[DFT-r2SCAN] MgO2Zn [#26], neutral Mg self-interstitial, periodic cell with 32 atoms: largest shift of a host atom = 1.140 Å
[PBEsol+D3] Br2Ca3O4Si [#2]: mean electron effective mass = 0.37 m_e